Simulation summary

WAlB MAB phase; r²SCAN; calculated band-gap energy 0.00 eV
Sc₃Ni₄Si₄ [No. 71]; r²SCAN; calculated band-gap energy 0.00 eV